revM06 run on Al2Te2ClBr (space group Cm) finished: calculated VBM–CBM gap = 4.45 eV
AM05 run on Zr2Ti5C3N4 (space group R3m), biaxially strained by +1.2% in the (0001) plane finished: calculated VBM–CBM gap = 0.00 eV
rev-vdW-DF2 run on C26H10F4S4 (space group P2_1/c), under 0.5 GPa finished: calculated VBM–CBM gap = 1.81 eV
evGW0@PBEsol run on mercury(I) fluoride (HgF) (space group I4/mmm) finished: calculated VBM–CBM gap = 3.43 eV
PBEsol run on Sr2Rh4NiP3 (space group P-4m2), +2% biaxial strain in the (100) plane finished: calculated VBM–CBM gap = 0.00 eV
HSE06 run on Mg3HgZnS5 (space group R3m), biaxially strained by +1.5% in the (11-20) plane finished: calculated VBM–CBM gap = 2.14 eV
HSE06 run on In4Al3P6As (space group R3m) finished: calculated VBM–CBM gap = 1.86 eV
r2SCAN run on Ga3Y4BN8 (space group P3m1) finished: calculated VBM–CBM gap = 0.60 eV
HSE06 run on Rb2KCu3Sb2 (space group R-3m) finished: calculated VBM–CBM gap = 1.88 eV
GW (G0W0 from HSE06) run on HfTiS3Se (space group Cm), strained +5.4% in shear between [001] and [010] finished: calculated VBM–CBM gap = 1.07 eV
WC run on Zn3Lu4Ga (space group P4/mmm) finished: calculated VBM–CBM gap = 0.00 eV
v2-sregTM run on Ta4Ir3 (space group P6/mmm) finished: calculated VBM–CBM gap = 0.00 eV
r2SCAN run on Sn3Se4 (space group Pbam) finished: calculated VBM–CBM gap = 0.00 eV
PBE0 run on GeTeF6 (space group R-3) finished: calculated VBM–CBM gap = 2.89 eV
PBEsol run on Fe9Mo3Co2 (space group Amm2), under 10 GPa finished: calculated VBM–CBM gap = 0.00 eV
HSE06 run on RhCo4Ga5 (space group P4/mmm), uniaxially strained by +1% along [001], zero transverse strain finished: calculated VBM–CBM gap = 0.00 eV
HSE06 run on Co3Sn4 (space group R-3m), in the Rh3Sn4 lattice finished: calculated VBM–CBM gap = 0.00 eV
HSE06 run on CsAlAsH (space group P3m1), biaxially strained by +1.6% in the (0001) plane finished: calculated VBM–CBM gap = 2.49 eV
vdW-DF2 run on MgFePd6 (space group Cmcm) finished: calculated VBM–CBM gap = 0.00 eV
HSE06+D3(BJ) run on C7H9NO2S (space group P1), under 2 GPa finished: calculated VBM–CBM gap = 4.89 eV
LDA (VWN) run on PbHg5S4Se2 (space group P3m1) finished: calculated VBM–CBM gap = 0.00 eV
N12-SX run on dimolybdenum nitride (Mo2N) (space group P4_2/mnm), in the V2N lattice finished: calculated VBM–CBM gap = 0.00 eV [experiment: unstrained Mo2N (phase not stated): band gap 0 eV (a metal, no gap)]
vdW-DF-cx+U run on PNi2GaO6 (space group R3) finished: calculated VBM–CBM gap = 2.81 eV
AM05 run on C5H5Cl3Zr (space group P21/m), at 1.5 GPa finished: calculated VBM–CBM gap = 3.36 eV